Computed values

Formula  Symmetry  Case  Functional  Average nearest-neighbor distance [Å]  Geometric slab thickness excluding atomic radii [Å]  Shortest interatomic distance [Å]
La2AsTe  R-3m  (11-20) surface, 11.0 Å film  r2SCAN  3.044  9.131  2.926
NbW4Mo  Amm2  (010) surface, 7.9 Å film  r2SCAN  2.552  6.369  2.445
tetragonal MoGe2 (100) surface  -  film thickness 9.9 Å  r2SCAN  2.637  8.325  2.571
Pt6Zn8Al (10-11) surface  #148  film thickness 11.7 Å  r2SCAN  2.497  10.01  2.456
Tl2RuCl2Br4 (110) surface  #12  film thickness 5.7 Å  r2SCAN  2.599  3.016  2.307
rock-salt ZnO  Fm-3m  (110) surface, 6.0 Å film  r2SCAN  2.007  4.438  2.003
Ba2SeTe  Pmmn  (010) surface, 6.8 Å film  HSE06  3.294  3.652  3.204
Sc2Te3 (10-11) surface  #167  film thickness 8.9 Å  PBEsol  2.762  8.284  2.716
Ga4AlSb5  I-4m2  (100) surface, 8.7 Å film  HSE06  2.647  7.133  2.631
MnRu3  Pmmn  (001) surface, 9.2 Å film  r2SCAN  2.541  7.513  2.519
Fe3PtNi2 (100) surface  #51  film thickness 5.5 Å  PBEsol  2.457  3.751  2.390
KNaMoO2F4  P4/nmm  (100) surface, 12.0 Å film  HSE06  1.977  12.59  1.720